Simulation summary

Task: estimate the r²SCAN result for Sr$_{3}$W$_{2}$O$_{9}$ [#15].
Answer: lattice thermal conductivity along a at 300 K by the Boltzmann equation in r2SCAN 2.03 W/(m K), lattice thermal conductivity along b at 300 K by the Boltzmann equation in r2SCAN 1.81 W/(m K), lattice thermal conductivity along c at 300 K by the Boltzmann equation in r2SCAN 1.11 W/(m K), free path beyond which half of the heat is carried at 300 K by the Boltzmann equation in r2SCAN 2.0 nm, mean lattice thermal conductivity with one isotope of each element at 300 K by the Boltzmann equation in r2SCAN 1.65 W/(m K) and share of the heat-carrying phonons' scattering that is by four-phonon collisions at 300 K by the Boltzmann equation in r2SCAN 16.3 %

Q: What does r2SCAN+rVV10 give for chalcopyrite MgSnP$_{2}$?
A: The lattice thermal conductivity along a at 300 K by the Boltzmann equation in r2SCAN is 17.90 W/(m K), the lattice thermal conductivity along b at 300 K by the Boltzmann equation in r2SCAN is 17.90 W/(m K), the lattice thermal conductivity along c at 300 K by the Boltzmann equation in r2SCAN is 20.30 W/(m K), the free path beyond which half of the heat is carried at 300 K by the Boltzmann equation in r2SCAN is 240.8 nm, the mean lattice thermal conductivity with one isotope of each element at 300 K by the Boltzmann equation in r2SCAN is 19.73 W/(m K) and the share of the heat-carrying phonons' scattering that is by four-phonon collisions at 300 K by the Boltzmann equation in r2SCAN is 8.3 %.

Task: estimate the r²SCAN result for Ga$_{2}$SiO$_{5}$ [#2].
Answer: lattice thermal conductivity along a at 300 K by the Boltzmann equation in r2SCAN 8.66 W/(m K), lattice thermal conductivity along b at 300 K by the Boltzmann equation in r2SCAN 7.67 W/(m K), lattice thermal conductivity along c at 300 K by the Boltzmann equation in r2SCAN 8.25 W/(m K), free path beyond which half of the heat is carried at 300 K by the Boltzmann equation in r2SCAN 87.1 nm, mean lattice thermal conductivity with one isotope of each element at 300 K by the Boltzmann equation in r2SCAN 8.12 W/(m K) and share of the heat-carrying phonons' scattering that is by four-phonon collisions at 300 K by the Boltzmann equation in r2SCAN 4.7 %

Task: estimate the r²SCAN result for arsenopyrite-type RuSbTe.
Answer: lattice thermal conductivity along a at 300 K by the Boltzmann equation in r2SCAN 17.49 W/(m K), lattice thermal conductivity along b at 300 K by the Boltzmann equation in r2SCAN 18.22 W/(m K), lattice thermal conductivity along c at 300 K by the Boltzmann equation in r2SCAN 18.63 W/(m K), free path beyond which half of the heat is carried at 300 K by the Boltzmann equation in r2SCAN 92.2 nm, mean lattice thermal conductivity with one isotope of each element at 300 K by the Boltzmann equation in r2SCAN 19.11 W/(m K) and share of the heat-carrying phonons' scattering that is by four-phonon collisions at 300 K by the Boltzmann equation in r2SCAN 3.2 %

Q: What does r2SCAN+rVV10 give for HgZnSeS [#160]?
A: The lattice thermal conductivity along a at 300 K by the Boltzmann equation in r2SCAN is 2.01 W/(m K), the lattice thermal conductivity along b at 300 K by the Boltzmann equation in r2SCAN is 2.01 W/(m K), the lattice thermal conductivity along c at 300 K by the Boltzmann equation in r2SCAN is 0.87 W/(m K), the free path beyond which half of the heat is carried at 300 K by the Boltzmann equation in r2SCAN is 10.4 nm, the mean lattice thermal conductivity with one isotope of each element at 300 K by the Boltzmann equation in r2SCAN is 1.65 W/(m K) and the share of the heat-carrying phonons' scattering that is by four-phonon collisions at 300 K by the Boltzmann equation in r2SCAN is 36.2 %.

Task: estimate the r²SCAN result for delafossite copper(I) gallium oxide.
Answer: lattice thermal conductivity along a at 300 K by the Boltzmann equation in r2SCAN 23.65 W/(m K), lattice thermal conductivity along b at 300 K by the Boltzmann equation in r2SCAN 23.65 W/(m K), lattice thermal conductivity along c at 300 K by the Boltzmann equation in r2SCAN 43.79 W/(m K), free path beyond which half of the heat is carried at 300 K by the Boltzmann equation in r2SCAN 134.1 nm, mean lattice thermal conductivity with one isotope of each element at 300 K by the Boltzmann equation in r2SCAN 30.92 W/(m K) and share of the heat-carrying phonons' scattering that is by four-phonon collisions at 300 K by the Boltzmann equation in r2SCAN 13.3 %

Q: What does r²SCAN give for Ruddlesden-Popper Ba2ZrO4 [I4/mmm]?
A: The lattice thermal conductivity along a at 300 K by the Boltzmann equation in r2SCAN is 3.92 W/(m K), the lattice thermal conductivity along b at 300 K by the Boltzmann equation in r2SCAN is 3.92 W/(m K), the lattice thermal conductivity along c at 300 K by the Boltzmann equation in r2SCAN is 3.03 W/(m K), the free path beyond which half of the heat is carried at 300 K by the Boltzmann equation in r2SCAN is 12.0 nm, the mean lattice thermal conductivity with one isotope of each element at 300 K by the Boltzmann equation in r2SCAN is 3.64 W/(m K) and the share of the heat-carrying phonons' scattering that is by four-phonon collisions at 300 K by the Boltzmann equation in r2SCAN is 18.5 %.

Task: estimate the r²SCAN result for Mg$_{2}$CdO$_{3}$ [#164].
Answer: lattice thermal conductivity along a at 300 K by the Boltzmann equation in r2SCAN 11.67 W/(m K), lattice thermal conductivity along b at 300 K by the Boltzmann equation in r2SCAN 11.67 W/(m K), lattice thermal conductivity along c at 300 K by the Boltzmann equation in r2SCAN 8.01 W/(m K), free path beyond which half of the heat is carried at 300 K by the Boltzmann equation in r2SCAN 14.9 nm, mean lattice thermal conductivity with one isotope of each element at 300 K by the Boltzmann equation in r2SCAN 10.80 W/(m K) and share of the heat-carrying phonons' scattering that is by four-phonon collisions at 300 K by the Boltzmann equation in r2SCAN 7.1 %

Task: estimate the r²SCAN result for scheelite-type hafnium germanate.
Answer: lattice thermal conductivity along a at 300 K by the Boltzmann equation in r2SCAN 13.82 W/(m K), lattice thermal conductivity along b at 300 K by the Boltzmann equation in r2SCAN 13.82 W/(m K), lattice thermal conductivity along c at 300 K by the Boltzmann equation in r2SCAN 9.71 W/(m K), free path beyond which half of the heat is carried at 300 K by the Boltzmann equation in r2SCAN 56.9 nm, mean lattice thermal conductivity with one isotope of each element at 300 K by the Boltzmann equation in r2SCAN 12.57 W/(m K) and share of the heat-carrying phonons' scattering that is by four-phonon collisions at 300 K by the Boltzmann equation in r2SCAN 2.0 %

Task: estimate the r²SCAN result for hexagonal antiperovskite Ba$_{3}$BiN.
Answer: lattice thermal conductivity along a at 300 K by the Boltzmann equation in r2SCAN 0.71 W/(m K), lattice thermal conductivity along b at 300 K by the Boltzmann equation in r2SCAN 0.71 W/(m K), lattice thermal conductivity along c at 300 K by the Boltzmann equation in r2SCAN 2.36 W/(m K), free path beyond which half of the heat is carried at 300 K by the Boltzmann equation in r2SCAN 6.7 nm, mean lattice thermal conductivity with one isotope of each element at 300 K by the Boltzmann equation in r2SCAN 1.26 W/(m K) and share of the heat-carrying phonons' scattering that is by four-phonon collisions at 300 K by the Boltzmann equation in r2SCAN 15.8 %

Task: estimate the r²SCAN result for MgBe$_{3}$Te$_{4}$ [#215].
Answer: lattice thermal conductivity along a at 300 K by the Boltzmann equation in r2SCAN 19.55 W/(m K), lattice thermal conductivity along b at 300 K by the Boltzmann equation in r2SCAN 19.55 W/(m K), lattice thermal conductivity along c at 300 K by the Boltzmann equation in r2SCAN 19.55 W/(m K), free path beyond which half of the heat is carried at 300 K by the Boltzmann equation in r2SCAN 86.0 nm, mean lattice thermal conductivity with one isotope of each element at 300 K by the Boltzmann equation in r2SCAN 22.11 W/(m K) and share of the heat-carrying phonons' scattering that is by four-phonon collisions at 300 K by the Boltzmann equation in r2SCAN 8.9 %

Q: What does r²SCAN give for Ba$_{3}$Sc$_{2}$WO$_{9}$ [#164]?
A: The lattice thermal conductivity along a at 300 K by the Boltzmann equation in r2SCAN is 5.12 W/(m K), the lattice thermal conductivity along b at 300 K by the Boltzmann equation in r2SCAN is 5.12 W/(m K), the lattice thermal conductivity along c at 300 K by the Boltzmann equation in r2SCAN is 5.29 W/(m K), the free path beyond which half of the heat is carried at 300 K by the Boltzmann equation in r2SCAN is 24.1 nm, the mean lattice thermal conductivity with one isotope of each element at 300 K by the Boltzmann equation in r2SCAN is 5.19 W/(m K) and the share of the heat-carrying phonons' scattering that is by four-phonon collisions at 300 K by the Boltzmann equation in r2SCAN is 8.2 %.